First-principles data

According to r2SCAN+rVV10, trigonal MgCd3SSe3 (P3m1) (-4.5% biaxial strain in the (0001) plane) has a volume per atom of 26 Å³ per atom.